DFT results

CuCaSrN (Cmcm, orthorhombic) / GGA-PBEsol / volume: 20.7 Å^3/atom